First-principles data

PBE0-D3(BJ)//ωB97X-D3(BJ) predicts that the gas-phase dissociation InMe2(NSi2H6) → InMe2 + NSi2H6 (remark: not checked against measurements) has a bond dissociation energy at 0 K of 3.55 eV.
r²SCAN-D4//ωB97X-D3(BJ) gives the gas-phase dissociative ionization e⁻ + Ru(EtCp)Me(CO)2 → Ru(EtCp)(CO)2 + CH3⁺ + 2 e⁻ (remark: not checked against measurements) a thermochemical threshold energy at 0 K of 12.31 eV.
r²SCAN+rVV10 predicts that wurtzite Al₀.₇₅Sc₀.₂₅N with substitutional Hf (2.08% of cations) and substitutional C (2.08% of anions) (fully relaxed Al₃₅Sc₁₂HfCN₄₇ supercell, one special quasi-random structure) has a longitudinal sound speed along c at open circuit of 8.97 km/s.
r²SCAN+rVV10//rev-vdW-DF2 predicts that the reaction CHNH* → CH* + NH* on Mo/Si-terminated tetragonal MoSi2(110) (remark: the same calculation in rev-vdW-DF2 missed its lab check) has an activation barrier from the adsorbed reactant of 1.22 eV.
HSE06-D3(BJ)//r²SCAN+rVV10 predicts that the reaction Hf* + 4 F* + 2 pyridine(g) → Hf vacancy + HfF4(py)2(g) (py = pyridine) at a top Hf atom (originally bonded to 5 F and 1 O) on amorphous HfO₂ with 6.7×10¹⁴ F atoms/cm² (in-plane supercell area: 1.19 nm2) (remark: not checked against measurements; one patch of a glass that a learned potential made; the surface is metastable, as it has a lower form) has an overall reaction energy per atom removed of 1.86 eV.
B3LYP-D4/C-PCM gives the first transition state in the aqueous cleavage of the Si-O bond of SiH(OSiH3)2-OSiH3 (a cluster model of hydrogen silsesquioxane) by F⁻ (3 further explicit waters, etchant at 1 mol/L, associative path; at this point: Si-F forms) a Si-O distance (bond to the leaving group) of 1.682 Å, a magnitude of the imaginary frequency of 80 cm-1, a Si-F distance (forming bond) of 2.199 Å and an angle between the forming bond and the bond to the leaving group of 177 degrees.
ωB97M-V/SMD//B3LYP-D4 predicts that the splitting of the SiH₂-Si bond by HF₂⁻ at a (100)-type edge atom of a water-solvated ten-atom silicon cage with dangling bonds saturated by hydrogen (1 M etchant, 3 more waters treated explicitly, associative channel) (remark: this method missed its lab check) has a Gibbs energy of the reactant complex relative to the separated reactants (25 °C) of 26.1 kJ/mol, a Gibbs energy of the first transition state relative to the separated reactants (Si-F forms and 2 H transfers, 25 °C) of 70.3 kJ/mol, a Gibbs energy of the first intermediate relative to the separated reactants (adduct, 25 °C) of 52.6 kJ/mol, a Gibbs energy of the second intermediate relative to the separated reactants (with the bond broken and a new group on the center, 25 °C) of 76.9 kJ/mol, a Gibbs energy of the third transition state relative to the separated reactants (H transfer, 25 °C) of 77.1 kJ/mol and a Gibbs energy of the product complex relative to the separated reactants (25 °C) of -55.0 kJ/mol.
transition-state theory on rev-vdW-DF2//r²SCAN+rVV10 gives the reaction Mo(C6H6)2 → Mo(C6H6)* + C6H6 at a full inhibitor layer of acetic acid (bound by AcOH + OH* → C2H3O2* + H2O; 5.4 per nm²), less one molecule per cell, on a-Al₂O₃ (7.2 OH/nm²) (1.11 nm² periodic slab, gas held at 10 Pa) (remark: not checked against measurements; a lower path may exist; an unconfirmed saddle; one patch of a glass that a learned potential made; the reference layer relaxed to a lower form; the slab has a lower form; with estimated vibrations) a Arrhenius activation energy of the reaction from the adsorbed state (250 °C) of 1.77 eV and a log10 of the rate constant of the reaction from the adsorbed state in s⁻¹ (250 °C) of -5.3.
scalar-relativistic r²SCAN gives the Cl + Cl system (two neutral atoms in free space) (lowest electronic state found, relative to the separated-atom limit) (remark: not checked against measurements) an interaction energy (0.15 Å apart) of 10256.3 eV, an interaction energy (0.2 Å apart) of 5892.0 eV, an interaction energy (0.25 Å apart) of 3727.4 eV, an interaction energy (0.3 Å apart) of 2566.2 eV, an interaction energy (0.35 Å apart) of 1821.6 eV and an interaction energy (0.4 Å apart) of 1290.7 eV.
r2SCAN gives the O atom (of those within 4 Å) whose 1s level changes most at an O vacancy holding one H (charge -1; with two electrons trapped on metals) in amorphous Ga-Zn oxide (Ga:Zn = 1:5) (remark: such values missed their lab check; a learned potential made the glass; some sites may ionize in a larger cell; most sites are probably less stable than at charge +1) a size of the quadrupole coupling C_Q of ¹⁷O (mean over 6 sites) of 2.89 MHz, a size of the quadrupole coupling C_Q of ¹⁷O (lowest of 6 sites) of 1.11 MHz, a size of the quadrupole coupling C_Q of ¹⁷O (highest of 6 sites) of 4.04 MHz and a scatter (1σ) of the size of the quadrupole coupling C_Q of ¹⁷O (over 6 sites) of 1.21 MHz.
r²SCAN+rVV10//rev-vdW-DF2 predicts that the bond-breaking step that turns adsorbed CHNH into adsorbed CNH plus hydrogen adatom on N/Ti-terminated TiN(100) (remark: the same calculation in rev-vdW-DF2 missed its lab check) has an activation barrier from the adsorbed reactant of 1.39 eV.
HSE06 on r²SCAN+rVV10 geometries gives tetragonal (P42/nmc) Hf0.75Zr0.25O2 (stress-free, one quasi-random Hf24Zr8O64 cell) a calculated band gap of 6.12 eV.
HSE06 on r²SCAN geometries gives an O atom (bonded to 2 In and 1 Ga; 3.47 Å from the defect) at interstitial H (charge +1; as a hydroxyl; nearest metals Ga at 2.4 Å, Ga at 2.5 Å, Ga at 2.5 Å, Ga at 2.7 Å and In at 3.2 Å) in amorphous oxide with a metal composition of In:Ga:Zn = 1:3:2 (remark: such values missed their lab check; a learned potential made the glass) a quadrupole coupling C_Q of ¹⁷O of 4.33 MHz.
ωB97M-V//r²SCAN+rVV10 with a CCSD(T) cluster correction gives the reaction OH* + BuSH → SBu* + H2O (BuSH = butanethiol) on a-SiO₂ (4.1 OH/nm²) (1.45 nm² periodic slab model) (remark: not checked against measurements; one patch of a glass that a learned potential made; the slab has a lower form) a reaction energy (from the separated reactants to the adsorbed products) of 0.15 eV, a reaction energy (from the separated reactants to the separated products) of 0.30 eV and a desorption energy of the gaseous product of 0.15 eV.
LDA predicts that the perovskite polymorph of CaZrO₃ (0% biaxial strain in the (001) film plane, Pnma symmetry, axes of the pseudocubic cell with a ≤ b) (remark: the same calculation in PBEsol on the r2SCAN+rVV10 structure missed its lab check) has an optical permittivity along a of 4.71, an optical permittivity along b of 4.63 and an optical permittivity along c of 4.71.
LDA on r²SCAN+rVV10 geometries predicts that an unsupported (1̄11) nanosheet comprising 6 cationic layers of m-HfO₂ (P21/c) (clean surfaces, 2 Gd substituting for Hf and 1 O vacancy per 44 Å² cell, dopants in the subsurface (second) cation layer) (remark: not checked against measurements) has a solution energy (taking up bixbyite Gd2O3 and giving off monoclinic HfO2) of 0.310 eV per Gd and a change on doping in the vacuum-level step (face near the dopants minus far face) of -0.03 eV.
r²SCAN on r²SCAN+rVV10 geometries gives a surface Mo atom (bonded to 10 Mo, and to O of the adsorbate; level with the adsorbate-free surface's top heavy atom; one of 2 alike) beside reacted MeOH (split into CH3O (on Mo) and H (on Mo)) on pristine molybdenum (110) substrate (adsorbate coverage of 0.89 per nm²) (remark: other products may be lower) a Bader charge of Mo (ground state) of 0.21 e, a Bader charge of Mo (with the core hole, counting its charge) of -0.22 e and a range of the initial-state Mo 3d5/2 shifts over the like atoms (highest less lowest) of 0.10 eV.
rev-vdW-DF2 gives Mo(CO)₆ adsorbate on the clean (111) surface of rhodium (molecular adsorbate, areal density 1.01 nm⁻²) (remark: the same calculation in r2SCAN+rVV10 missed its lab check; at best metastable, as a reacted form is lower in r2SCAN+rVV10) an adsorption energy (negative if bound) of -0.38 eV.
PBEsol predicts that an isolated Ta atom on H–Si(111) with one H bonded to every outermost Si atom (surface reaction allowed) (remark: the same calculation in r2SCAN+rVV10 missed its lab check; it reacts with the surface, and a lower structure may well be missing) has a binding energy against the free atom (positive if bound) of 5.74 eV.
r²SCAN-D4//ωB97X-D3(BJ) predicts that gaseous TeS (name: tellurium monosulfide) (remark: this method's mean absolute error is over its lab check's limit) has an adiabatic electron affinity of 1.91 eV.
r²SCAN+rVV10 gives polar orthorhombic (Pca21) Hf₀.₅Zr₀.₅O₂ with Ce on 6.25% of the cation sites ((001) growth plane, +1% biaxial strain, disorder represented by a single quasi-random Hf₁₅Zr₁₅Ce₂O₆₄ supercell) (remark: not checked against measurements) a calculated band gap (counting any defect levels) of 2.32 eV.
LAK + Landauer transport gives the asymmetric [111] tilt grain boundary in fcc Cu with misorientation angle 49.1° and boundary planes (0 1 1̄)/(4̄ 5 1̄) (remark: the same calculation in r2SCAN missed its lab check; a form of nearly equal energy has another resistance) a specific resistance of 0.204 fΩ m², a mean electron reflection probability (incident from the (0 1 -1) grain) of 19.5 %, a mean electron reflection probability (incident from the (-4 5 -1) grain) of 18.9 % and a Landauer conductance per area of 0.9425 ×10¹⁵ S/m².
HSE06 + Boltzmann transport with a constant mean free path predicts that ScCuSi (Pnma) (r2SCAN structure, axes b < a < c) (remark: not checked against measurements) has a transverse orbital magnetoresistance Δρ/ρ (averaged over three axes, with field times mean free path at 100 T nm) of 3.2 %, a transverse orbital magnetoresistance Δρ/ρ (averaged over three axes, with field times mean free path at 1000 T nm) of 72 %, a longitudinal orbital magnetoresistance Δρ/ρ (averaged over three axes, with field times mean free path at 100 T nm) of 0.83 % and a longitudinal orbital magnetoresistance Δρ/ρ (averaged over three axes, with field times mean free path at 1000 T nm) of 11 %.
r2SCAN gives polar orthorhombic Hf₀.₅Zr₀.₅O₂ (space group 29) with cation-site Ca at 3.12% and compensating O vacancies on 1.56% of the O sublattice (single-domain (111) epitaxial film at 0% in-plane biaxial strain, single Zr₁₆Hf₁₅CaO₆₃ SQS, 1 ∥ long axis, 3 ∥ polarization defined relative to the fluorite phase) (remark: not checked against measurements) a piezoelectric constant e33 of -1.20 C/m², a piezoelectric constant e31 of -1.54 C/m², a piezoelectric constant e32 of -1.58 C/m², a piezoelectric constant e15 of -0.24 C/m² and a piezoelectric constant e24 of 0.64 C/m².
r²SCAN+rVV10//rev-vdW-DF2 predicts that the reaction Sc(Cp)* → Sc(cyclo[CCHCHCHCH])* + H* on Al/Sc-terminated Al3Sc(111) precovered with 13.8 Al per nm² (1.16 nm² cell) (remark: this method puts whole depositions too far uphill; the surface itself rearranges) has a reaction energy (each species adsorbed separately) of 0.55 eV.
r2SCAN gives the O–C complex (ON–CSi) in β-Si₃N₄ (charge +1, Cs symmetry, local vibrational mode: the highest of 3, mainly a stretch of N-C) a share of the mode's kinetic energy (on the defect's C) of 0.62, a share of the mode's kinetic energy (on an N 1.38 Å from the defect's C) of 0.23, a share of the mode's kinetic energy (on an N 1.41 Å from the defect's C, the higher in share of 2 such) of 0.03, a share of the mode's kinetic energy (on an N 1.41 Å from the defect's C, the lower in share of 2 such) of 0.03 and an angle of the motion from the c axis (for the defect's C) of 89 degrees.
LDA predicts that Sn-substituted HfO₂ with the tetragonal P42/nmc structure and an Sn cation fraction of 6.25% (fully relaxed Hf₃₀Sn₂O₆₄ supercell, one special quasi-random structure) (remark: not checked against measurements) has a mean optical permittivity of 5.21.
PBEsol on HSE06 geometries predicts that a vacancy on the N sublattice (VN) in Si₂N₂O (Cmc2₁, orthorhombic) (charge 0, spin 1/2, about C1 symmetry, nucleus: Si with 1 O at 1.62 Å and 2 N at 1.72 to 1.74 Å, with the most spin) (remark: a lower, rearranged state exists; the state is in doubt) has a net spin on the atom (in its Voronoi cell) of 0.368 electrons.
LDA predicts that tetragonal HfO₂ (P42/nmc) with cation sites 6.25% occupied by Y and O sites 1.56% vacant for compensation and 3.12% vacant uncompensated (fully relaxed Hf₃₀Y₂O₆₁ supercell, one special quasi-random structure) (remark: not checked against measurements; the cell is held, and may deform if free) has a mean optical permittivity of 5.58.
r²SCAN on r²SCAN+rVV10 geometries predicts that the reaction Na-O + H2O → Na-OH + H-O of one molecule with one Na-O bond in Na₂Si₂O₅ glass (at a representative 2.2 Å Na–O bond, with the attacked Na coordinated by 6 O, and the leaving O by 1 Si and 3 Na at 93°, 103° and 124° to that bond) (remark: barely checked against measurements; a learned potential made the glass; other bonds change too; probably about 0.2 eV too low, to judge by coupled cluster on molecules; the search is unsure in glasses with a metal; the attacked bond doesn't fully break) has a transition-state energy (relative to the free gas and the empty glass) of 0.44 eV.
r²SCAN+rVV10//rev-vdW-DF2 predicts that CH₃CH(CH₃)O adsorbed on the Ir(111) surface (remark: the same calculation in rev-vdW-DF2 missed its lab check) has a formation energy (against CH4(g), H2O(g) and H2(g)) of 1.86 eV.
RPBE gives Sb substituting for Si at the coincidence interface of tetragonal MoSi2(110) with β-Si3N4(0001) (A = 0.53 nm² per solute, coincidence lattice of 3:1 surface meshes, azimuthal rotation 29.9°, Si₃N₄ strained by 3.1% and 2.8%) (remark: the same calculation in r2SCAN missed its lab check; an idealized interface, with no sites tried inside the Si3N4; the fracture surfaces are metastable) a Rice-Wang change in the work of separation per solute atom (negative if embrittling) (solute on the MoSi2 fracture surface) of -0.90 eV.